the N_O defect in a-In-Zn-O (In/Zn = 1/1) (where the host O had one 1.95 Å bond to Zn and two bonds to In of 2.05 and 2.11 Å) was studied in HISS (remark: a learned potential made the glass; not checked against measurements, and a related check on crystals missed; a single hole may be bound too weakly; one site in one model), where its (+1/0) defect level below the bottom of the conduction band equals 0.38 eV, its (0/-1) defect level below the bottom of the conduction band equals 0.70 eV, its (+1/0) defect level above the top of the valence band equals 2.60 eV and its (0/-1) defect level above the top of the valence band equals 2.27 eV. Within rev-vdW-DF2, an ordered monolayer of the amine C4H11N (R-NH2 → RNH2*, R = butyl) on bare α-Al2O3(0001) (2.56 molecules per nm², 1 per cell) (remark: not checked against measurements) is found to have a monolayer formation energy per molecule from the uncoated substrate and the vapor (negative values favorable) of -2.23 eV and a ΔE_rxn per unit area (vs uncoated surface + gas, negative if exothermic) of -5.7 eV/nm². Within r2SCAN, an O atom (bonded to 3 In; to 3 In and 1 Zn without the defect; 3.19 Å from the defect) at interstitial H (charge -1; as H on metal; nearest metals In at 1.8 Å, Ga at 2.4 Å, Zn at 2.6 Å, Zn at 2.7 Å and Ga at 3.3 Å) in non-crystalline In–Ga–Zn oxide with [In]:[Ga]:[Zn] = 1:1:4 (remark: such values missed their lab check; a learned potential made the glass; usually not the lowest form at this charge) is found to have a ¹⁷O NMR quadrupolar coupling parameter C_Q of -2.19 MHz and an EFG tensor asymmetry of 0.84. Within CCSD(T)//ωB97X-D3(BJ), the MoO₂I₂ + SiH₃N(CH₃)₂ → MoO₂(N(CH₃)₂)I + SiH₃I metathesis in the gas phase (remark: not checked against measurements) is found to have an enthalpy of reaction at 298 K of -17.3 kJ/mol. Within PBEsol, randomly located oxygen interstitial defects (O_i) in Ni₂Al₃ (P3̄m1) (concentration of 6.0 per 100 lattice sites, initially placed at the site identified by a DFT search) (remark: the interstitials may not be on their most stable site; many interstitials left their starting site; not fully relaxed) is found to have a typical d_NN(O–O) of 4.01 Å, a typical separation of O from its nearest Ni neighbour of 1.94 Å, a typical separation of O from its nearest Al neighbour of 1.83 Å, a typical d_NN(Ni–Ni) of 2.69 Å, a typical separation of Ni from its nearest Al neighbour of 2.39 Å and a typical d_NN(Al–Al) of 2.73 Å. the S–Cu pair (neutral atoms, isolated) (lowest-energy electronic solution found, vs. two non-interacting atoms) was studied in scalar-relativistic MP2 (remark: not checked against measurements), where its E_int at R = 0.2 Å equals 8813.3 eV, its E_int at R = 0.25 Å equals 5507.8 eV, its E_int at R = 0.35 Å equals 2405.8 eV, its E_int at R = 0.4 Å equals 1670.1 eV, its E_int at R = 0.45 Å equals 1202.4 eV and its E_int at R = 0.5 Å equals 893.4 eV. interstitial H in amorphous InGaZnO4 (168-atom sample no. 6) was studied in HISS + transition-state theory with r2SCAN prefactors (remark: a learned potential made the glass; the activation energy is too high, to judge by measurements), where its log10(D [cm²/s]) (q = +1, T = 100 °C) equals -19.7, its log10(D [cm²/s]) (q = +1, T = 200 °C) equals -15.9, its log10(D [cm²/s]) (q = +1, T = 300 °C) equals -13.4 and its log10(D [cm²/s]) (q = +1, T = 400 °C) equals -11.6. Within optB88-vdW//rev-vdW-DF2, the reaction WOF4* → WF4* + O* on Si-terminated tetragonal WSi2(112) (remark: this method puts whole depositions too far uphill; the surface itself rearranges) is found to have a reaction energy with each species adsorbed separately of -0.54 eV.